Computed values

| compound | symmetry | lab value | theory | phonon frequency ω of the mode with the highest Raman intensity [1/cm] | area fraction of the most intense Raman line in per cent | Raman efficiency dS/dΩ of the most intense line [×10⁻⁹ per cm per sr] | total Raman efficiency S_tot [×10⁻⁹ per cm per sr] | average electronic dielectric constant |
|---|---|---|---|---|---|---|---|---|
| W3Se2S4 | P3m1, #156 | - | r²SCAN+rVV10 and r²SCAN | 350 | 44 | 1600 | 3700 | 10.60 |
| ScSbTe3 | Pnma, #62 | - | r²SCAN+rVV10 and r²SCAN | 141 | 34 | 46000 | 140000 | 12.83 |
| Zr2ON2 | P1, #1 | - | r²SCAN | 472 | 5 | 130 | 2900 | 7.04 |
| Ba4Nb2O9 | P63/m, #176 | - | r²SCAN | 55 | 18 | 130 | 700 | 3.76 |
| Sr3Ga3Ge2NbO14 | P321, #150 | - | r²SCAN | 548 | 19 | 57 | 300 | 3.45 |
| SrLaGaO4 | I4mm, #107 | SrLaGaO4 (tetragonal, I4/mmm): electronic permittivity = 4.54 (along a, infrared reflectance) | r²SCAN | 463 | 32 | 27 | 84 | 4.21 |
| TaRhSn | F-43m, #216 | - | r²SCAN | 162 | 95 | 12000 | 13000 | 18.32 |
| Cs2LiVO4 | Cmc21, #36 | - | r²SCAN | 847 | 27 | 83 | 310 | 2.95 |
| BaSrMgBi2 | Cmc21, #36 | - | r²SCAN+rVV10 and r²SCAN | 57 | 20 | 2200 | 11000 | 10.24 |
| Ba12Cl5F19 | P-62m, #189 | - | r²SCAN | 222 | 20 | 13 | 66 | 2.61 |
| BaLaZnNbO6 | P1, #1 | - | r²SCAN | 752 | 20 | 210 | 1100 | 4.82 |
| YMgCuP2 | P3m1 | - | r²SCAN | 229 | 28 | 4800 | 17000 | 12.09 |